r2SCAN gives a Zn atom (neighbours O at 1.99, 2.03, 2.08 and 2.09 Å; H at 1.83 Å; nearest metal Zn at 2.93 Å; 1.83 Å from the defect) at interstitial H (charge -1; as H on metal; nearest metals Zn at 1.8 Å, In at 1.9 Å, Zn at 2.7 Å, Ga at 2.7 Å and In at 2.8 Å) in underdense amorphous InGaZnO₄ of density 5.24 g/cm³ (remark: not checked against measurements; a learned potential made the glass; usually not the lowest form at this charge; includes a lasting rearrangement of the glass; without the cell's charged background, about 0.2 eV higher per unit of positive charge; with the core hole its sign may differ) an initial-state Zn 1s core-level binding energy shift relative to the Zn average in the defect-free film of -0.16 eV and a Zn 1s binding energy shift in the initial-state approximation, relative to the same atom without the defect of 0.19 eV.